Calculations on MoO2Cl2 adsorbed on a full inhibitor layer of aniline (bound by aniline → C6H6N* + ½ H2; 3.4 per nm²), less one molecule per cell, on bare WC(0001) with an outermost W layer (surface cell area 0.88 nm², p = 10 Pa) with transition-state theory on r2SCAN+rVV10 (remark: not checked against measurements; the layer has a lower form; with estimated vibrations) yield a log10 of the equilibrium fractional coverage by the intact molecule, ignoring reactions (400 °C) of 0.0. With transition-state theory on ωB97M-V//r2SCAN+rVV10, we obtain for the reaction [C4H9S]* + Ru(tmm)(CO)3 → [C4H9S]Ru(tmm)(CO)2* + CO (Ru(tmm)(CO)3 = tricarbonyl(trimethylenemethane)ruthenium) at a full inhibitor layer of butanethiol (bound by BuSH + OH* → C4H9S* + H2O; 5.8 per nm²) on hydroxylated (0001) surface of hexagonal La2O3 with 10.0 OH groups per nm² (surface cell area 1.20 nm², p = 10 Pa) (remark: not checked against measurements; from a constrained structure, not a true saddle; the final products' energy is unknown; the slab has a lower form; the surface has many forms, and lower ones may exist; with estimated vibrations) a log10 of the net rate per site in s⁻¹, ignoring competing reactions (150 °C) of -70.4, a log10 of the net rate per site in s⁻¹, ignoring competing reactions (250 °C) of -57.2 and a log10 of the net rate per site in s⁻¹, ignoring competing reactions (350 °C) of -48.2. Calculations on the reaction Hf(NMe2)4 → C8H23HfN4* + H* (by C-H scission; Hf(NMe2)4 = tetrakis(dimethylamido)hafnium) on clean Ru(10-10) (surface cell area 0.92 nm², p = 10 Pa) with transition-state theory on rev-vdW-DF2//r2SCAN+rVV10 (remark: this method missed its lab check on sticking probabilities; crowded by its periodic images; its electronic state is in doubt; r2SCAN+rVV10's magnetism here may be an artefact) yield a log10 of the net rate per site in s⁻¹, ignoring competing reactions (150 °C) of 4.1, a log10 of the net rate per site in s⁻¹, ignoring competing reactions (250 °C) of 4.1, a log10 of the net rate per site in s⁻¹, ignoring competing reactions (350 °C) of 4.0 and a log10 of the net rate per site in s⁻¹, ignoring competing reactions (450 °C) of 4.0. Calculations on the reaction Ru(chd)(CO)2* + H2 → RuH(CO)2(chd·H)* (and then RuC8H10O2 leaves to the gas) on TiN(111), with a full layer of O in the places of the next N, and H on one O in three, carrying the product of Ru(chd)(CO)3 → Ru(chd)(CO)2* + CO (0.93 nm² cell, gas at 10 Pa) with transition-state theory on optB88-vdW//r2SCAN+rVV10 (remark: not checked against measurements; a higher saddle may lie on the way; an unconfirmed saddle; an upper limit; from a constrained structure, not a true saddle) yield a log10 of the net rate per site in s⁻¹, ignoring competing reactions (150 °C) of -1.8, a log10 of the net rate per site in s⁻¹, ignoring competing reactions (250 °C) of -0.5, a log10 of the net rate per site in s⁻¹, ignoring competing reactions (350 °C) of 0.2 and a log10 of the net rate per site in s⁻¹, ignoring competing reactions (450 °C) of 0.8. With transition-state theory on optB88-vdW//r2SCAN+rVV10, we obtain for the reaction C4H9S* → C4H9* + S* at a full inhibitor layer of butanethiol (bound by BuSH → C4H9S* + ½ H2; 5.3 per nm²) on W(110), with half a layer of O in threefold hollows (2×1) (1.70 nm² cell) (remark: r2SCAN+rVV10 missed its lab check on layers' densities and losses; a product that is written as adsorbed lies loose; the loss may only thin the layer; the product can fall back, so it assumes a further step that takes 1 s; the product is barely a minimum; the products may lie far above their lowest places; with estimated vibrations) a log10 of the net rate per site in s⁻¹, ignoring competing reactions (150 °C) of -10.4, a log10 of the net rate per site in s⁻¹, ignoring competing reactions (250 °C) of -8.4, a log10 of the net rate per site in s⁻¹, ignoring competing reactions (350 °C) of -7.0 and a log10 of the net rate per site in s⁻¹, ignoring competing reactions (450 °C) of -6.0. Calculations on the reaction O-H* + Hf(NMe2)4 → O-Hf(NMe2)3* + HNMe2 (Hf(NMe2)4 = tetrakis(dimethylamido)hafnium) at a full inhibitor layer of benzotriazole (bound by benzotriazole + OH* → C6H4N3* + H2O; 4.2 per nm²) on amorphous HfO2 with 6.7×10¹⁴ OH/cm² (surface cell area 1.19 nm², p = 10 Pa) with transition-state theory on HSE06-D3(BJ)//r2SCAN+rVV10 (remark: not checked against measurements; a higher saddle may lie on the way; a surface atom is drawn up, over an unknown barrier; an unconfirmed saddle; one patch of a glass that a learned potential made; with estimated vibrations) yield a log10 of the net rate per site in s⁻¹, ignoring competing reactions (150 °C) of -38.1, a log10 of the net rate per site in s⁻¹, ignoring competing reactions (250 °C) of -31.8 and a log10 of the net rate per site in s⁻¹, ignoring competing reactions (350 °C) of -27.6. Calculations on the reaction O-[C6H11]* + Ru(EtCp)2 → O-Ru(EtCp)* + [C6H11]EtCp (Ru(EtCp)2 = bis(ethylcyclopentadienyl)ruthenium) at a full inhibitor layer of 3-hexyne (bound by hexyne + H* → C6H11*; 2.7 per nm²), less one molecule per cell, on amorphous WO3 with 4.1 OH per nm² (a model of tungsten's native oxide) (1.46 nm² cell) with optB88-vdW//r2SCAN+rVV10 (remark: not checked against measurements; from a constrained structure, not a true saddle; one patch of a glass that a learned potential made) yield a transition-state energy (relative to the separated reactants) of 3.89 eV and an activation barrier (from the adsorbed state) of 5.14 eV. With transition-state theory on r2SCAN+rVV10, we obtain for the reaction CoCp(CO)2 → Co(CO)2* + C5H5* (CoCp(CO)2 = dicarbonyl(cyclopentadienyl)cobalt) on clean Cu(111) (surface cell area 0.88 nm², p = 10 Pa) (remark: this method missed its lab check on sticking probabilities; a lower path may exist; a structure isn't fully relaxed; its electronic state is in doubt; the path was followed in a higher electronic state; the product can fall back, so it assumes a further step that takes 1 s; the saddle may be that of another motion; with estimated vibrations) a log10 of the net rate per site in s⁻¹, ignoring competing reactions (150 °C) of -1.4, a log10 of the net rate per site in s⁻¹, ignoring competing reactions (250 °C) of -2.2, a log10 of the net rate per site in s⁻¹, ignoring competing reactions (350 °C) of -3.9 and a log10 of the net rate per site in s⁻¹, ignoring competing reactions (450 °C) of -5.2. Calculations on H2 adsorbed on a full inhibitor layer of benzenethiol (bound by PhSH → C6H5S* + ½ H2; 2.0 per nm²) on clean Mo(110) (surface cell area 1.54 nm², p = 10 Pa) with transition-state theory on rev-vdW-DF2//r2SCAN+rVV10 (remark: r2SCAN+rVV10 missed its lab check on layers' densities and losses; includes a rearrangement of the surface) yield a log10 of the equilibrium fractional coverage by the intact molecule, ignoring reactions (250 °C) of -8.4. With transition-state theory on rev-vdW-DF2//r2SCAN+rVV10, we obtain for the reaction O-H* + MoO2Cl2 → O-MoO2Cl* + HCl at a full inhibitor layer of pinacolborane (bound by HBpin + H* → BC6H12O2* + H2; 2.7 per nm²), less one molecule per cell, on amorphous Al2O3 with 7.2×10¹⁴ OH/cm² (surface cell area 1.11 nm², p = 10 Pa) (remark: not checked against measurements; one patch of a glass that a learned potential made; the slab has a lower form; with estimated vibrations) a Arrhenius activation energy of the reaction from the adsorbed state (400 °C) of 0.82 eV, a log10 of the rate constant of the reaction from the adsorbed state in s⁻¹ (400 °C) of 7.1 and a log10 of the reaction probability per collision (400 °C) of -2.8. With transition-state theory on HSE06-D3(BJ)//r2SCAN+rVV10, we obtain for HfCl4 adsorbed on a full inhibitor layer of (dimethylamino)trimethylsilane (bound by SiMe3(NMe2) + H* → SiC3H9* + C2H7N; 2.3 per nm²), less one molecule per cell, on hydroxylated rutile SnO2(110), with 4.7 terminal OH and 4.7 bridging OH per nm² (1.29 nm² cell, gas at 10 Pa) (remark: not checked against measurements; sensitive to the slab's thickness; with estimated vibrations) a log10 of the equilibrium fractional coverage by the intact molecule, ignoring reactions (250 °C) of 0.0. Calculations on the reaction Ru(cymene)(chd·H)* + H2 → RuH(cymene)* + chd·H2 on product state of O-H* + Ru(cymene)(chd) → O-Ru(cymene)(chd·H)* on amorphous TiO2 with 4.1 OH per nm² (surface cell area 1.46 nm², p = 10 Pa) with transition-state theory on optB88-vdW//r2SCAN+rVV10 (remark: not checked against measurements; one patch of a glass that a learned potential made) yield a Arrhenius activation energy of desorption of the gaseous product (250 °C) of 0.94 eV and a log10 of the rate constant of desorption of the gaseous product in s⁻¹ (250 °C) of 7.9. With transition-state theory on rev-vdW-DF2//r2SCAN+rVV10, we obtain for the reaction O-H* + RuCpEt(CO)2 → O-RuEt(CO)2* + CpH (RuCpEt(CO)2 = dicarbonyl(cyclopentadienyl)(ethyl)ruthenium) at a full inhibitor layer of bis(dimethylamino)dimethylsilane (bound by SiMe2(NMe2)2 + H* → SiC4H12N* + C2H7N; 2.1 per nm²), less one molecule per cell, on amorphous SiO2 with 4.1×10¹⁴ OH/cm² (surface cell area 1.45 nm², p = 10 Pa) (remark: not checked against measurements; one patch of a glass that a learned potential made; the reference layer relaxed to a lower form; the slab has a lower form; with estimated vibrations) a log10 of the rate constant of the reaction from the adsorbed state in s⁻¹ (250 °C) of -7.5. With ωB97M-V//r2SCAN+rVV10, we obtain for the reaction [C2H5O]* + HfCl4 → Cl* + [C2H5O]HfCl3 at a full inhibitor layer of ethanol (bound by EtOH + OH* → C2H5O* + H2O; 3.4 per nm²), less one molecule per cell, on amorphous MoO3 with 4.1 OH/nm² (model of the native oxide on Mo) (lateral cell area: 1.46 nm²) (remark: not checked against measurements; one patch of a glass that a learned potential made; other bonds change too) a reaction energy (from the separated reactants to the separated products) of 0.12 eV. With transition-state theory on r2SCAN+rVV10, we obtain for MoCl5 adsorbed on a full inhibitor layer of butanethiol (bound by BuSH → C4H9S* + H*; 3.6 per nm²), less one molecule per cell, on bare CoSi2(111), ending in a Si-Co-Si trilayer (1.10 nm² cell, gas at 10 Pa) (remark: not checked against measurements; with estimated vibrations) a log10 of the equilibrium fractional coverage by the intact molecule, ignoring reactions (400 °C) of 0.0. Calculations on the reaction Ru(tmm)(CO)3 → Ru(tmm)(CO)2* + CO (Ru(tmm)(CO)3 = tricarbonyl(trimethylenemethane)ruthenium) at a full inhibitor layer of (dimethylamino)trimethylsilane (bound by SiMe3(NMe2) + H* → SiC3H9* + C2H7N; 3.4 per nm²), less one molecule per cell, on Si(100)-(2×1) with one Si–OH and one Si–H per dimer and all Si–OH sites along the same edge of the row (surface cell area 1.18 nm², p = 10 Pa) with transition-state theory on rev-vdW-DF2//r2SCAN+rVV10 (remark: not checked against measurements; from a constrained structure, not a true saddle; with estimated vibrations) yield a Arrhenius activation energy of the reaction from the adsorbed state (250 °C) of 2.04 eV, a log10 of the rate constant of the reaction from the adsorbed state in s⁻¹ (250 °C) of -6.4, a log10 of the reverse rate constant in s⁻¹ (250 °C) of 11.1 and a log10 of the reaction probability per collision (250 °C) of -18.3. Calculations on the reaction Si-H* + Si3H8 → Si-SiH(SiH3)2* + H2 on Si0.5Ge0.5(100)-(2×1), with one H on each dimer atom (1.22 nm² cell) with r2SCAN+rVV10 (remark: this method missed its lab check on barriers; one random arrangement of the alloy) yield an activation barrier (from the adsorbed state) of 2.18 eV and a transition-state energy (relative to the separated reactants) of 1.73 eV. Calculations on the reaction C4H9S* + H2O → BuSH + OH* at a full inhibitor layer of butanethiol (bound by BuSH + OH* → C4H9S* + H2O; 5.7 per nm²) on OH-covered wurtzite CoO(0001) (5.7 bridging OH/nm²) as a model for the native oxide on Co (lateral cell area: 1.40 nm²) with optB88-vdW//r2SCAN+rVV10 (remark: r2SCAN+rVV10 missed its lab check on layers' densities and losses; includes a rearrangement of the surface; this method nearly closes the oxide's gap) yield an activation barrier (from the adsorbed state) of 0.28 eV. Calculations on MoCl5 adsorbed on clean c-TaN(100), distorted (lateral cell area: 1.54 nm²) with rev-vdW-DF2//r2SCAN+rVV10 (remark: not checked against measurements; a structure isn't fully relaxed; includes a rearrangement of the surface; its electronic state is in doubt; the ideal slab's distortion is peculiar to this cell) yield a molecular adsorption energy (negative if bound) of -7.06 eV. With transition-state theory on rev-vdW-DF2//r2SCAN+rVV10, we obtain for the reaction Ru(tmm)(CO)3 → C7H5O3Ru* + H* (by C-H scission; Ru(tmm)(CO)3 = tricarbonyl(trimethylenemethane)ruthenium) at a full inhibitor layer of butylphosphonic acid (bound by BuPO3H2 → PC4H10O3* + ½ H2; 4.8 per nm²), less one molecule per cell, on clean Pt(111) (surface cell area 1.67 nm², p = 10 Pa) (remark: not checked against measurements; an unconfirmed saddle; the reference layer relaxed to a lower form; with estimated vibrations) a log10 of the net rate per site in s⁻¹, ignoring competing reactions (150 °C) of -15.2, a log10 of the net rate per site in s⁻¹, ignoring competing reactions (250 °C) of -12.7 and a log10 of the net rate per site in s⁻¹, ignoring competing reactions (350 °C) of -10.9. With transition-state theory on r2SCAN+rVV10, we obtain for MoCl5 adsorbed on a full inhibitor layer of (dimethylamino)trimethylsilane (bound by SiMe3(NMe2) → SiC5H14N* + ½ H2; 1.9 per nm²), less one molecule per cell, on clean Ir(111) (surface cell area 1.59 nm², p = 10 Pa) (remark: not checked against measurements; with estimated vibrations) a log10 of the equilibrium fractional coverage by the intact molecule, ignoring reactions (400 °C) of 0.0. With ωB97M-V//r2SCAN+rVV10, we obtain for H2 adsorbed on amorphous Si3N4 with 4.3 NH2 and 4.3 NH per nm², carrying the product of Ru(PhEt)(Et-chd) → Ru(PhEt)* + Et-chd (lateral cell area: 1.16 nm²) (remark: not checked against measurements; includes a rearrangement of the surface; one patch of a glass that a learned potential made; the precursor's own reaction is doubtful; the reference surface relaxed to a lower form; the slab has a lower form) a molecular adsorption energy (negative if bound) of -0.22 eV. Calculations on the initial uptake of bis(ethylcyclopentadienyl)ruthenium with no inhibitor on bare Ta(110) against SiOCH (modelled by methylated amorphous SiO2 with 2.8 Si-CH3 and 1.4 OH per nm²) (precursor partial pressure 10 Pa) with transition-state theory on r2SCAN+rVV10 (no better than guessing on published processes) (remark: this method missed its lab check on sticking probabilities; first steps on ideal surfaces, not a film's selectivity; one patch of a glass that a learned potential made; the slab may have a lower form; this approach missed its lab check on selectivity; uptake on SiOCH may be too high; uptake on Ta(110) may be too high) yield a log10 of the uptake rate on Ta(110) over that on SiOCH (250 °C) of 18.6 and a log10 of the uptake rate on Ta(110) over that on SiOCH (350 °C) of 15.6. Calculations on the reaction Ru(acac)(CO)2* + H2 → RuH(CO)2* + Hacac on hydroxylated monoclinic ZrO2(-111), with 4.5 bridging OH per nm², carrying the product of Ru(acac)2(CO)2 → Ru(acac)(CO)2* + acac* (lateral cell area: 1.33 nm²) with r2SCAN+rVV10 (remark: not checked against measurements; the precursor's own reaction is doubtful) yield a reaction energy (from the separated reactants to the adsorbed products) of 1.21 eV, a reaction energy (from the separated reactants to the separated products) of 1.77 eV and a desorption energy of the gaseous product of 0.56 eV.